With PET-OMAD-S+D3(BJ) (machine-learned potential), we obtain for Cd5Se2Te3 in #160 an energy of formation of -0.34 eV/atom.

Calculations on MgGa2Se4 in I-42m with PET-MAD-S 1.6 (machine-learned potential) yield an energy of formation of -0.92 eV/atom.

With optPBE-vdW, we obtain for Y3RuNi2 in #123 an energy of formation of -0.45 eV/atom.

With PBEsol, we obtain for CdSnS2 in #12 an energy of formation of -0.50 eV/atom.

With MS1, we obtain for Hg3Te2F2 in #199 an energy of formation of -0.73 eV/atom.

With r²SCAN+D3(BJ), we obtain for AlTe in #160 an energy of formation of -0.43 eV/atom.

With PET-OMat-S (machine-learned potential), we obtain for V2CrCo6Al3 in #71 an energy of formation of -0.38 eV/atom.

Calculations on zircon LuVO4 with optB88-vdW (remark: doubtful: it includes the strain energy of another functional's geometry) yield an energy of formation of -3.33 eV/atom.

Calculations on HgCd3STe3 in #38 with vdW-DF2 yield an energy of formation of -0.36 eV/atom.

Calculations on BaCaLi2P2 in #164 with PET-MAD-S 1.6 (machine-learned potential) yield an energy of formation of -1.16 eV/atom.

Calculations on ZrNbV2Ge2 in #99 with r²SCAN+SOC yield an energy of formation of -0.64 eV/atom.

Calculations on Na2Au2Se3S in Amm2 with HSE06 yield an energy of formation of -0.51 eV/atom.

With r2SCAN, we obtain for ZrPdPt7 in #42 an energy of formation of -0.54 eV/atom.

With r²SCAN+D3(BJ), we obtain for TaNb3C2Se4 in #8 an energy of formation of -0.93 eV/atom.

With r2SCAN, we obtain for ZrTi3C2S2 in #156 an energy of formation of -1.48 eV/atom.

With r2SCAN, we obtain for PbZrO3 in #11 an energy of formation of -2.69 eV/atom.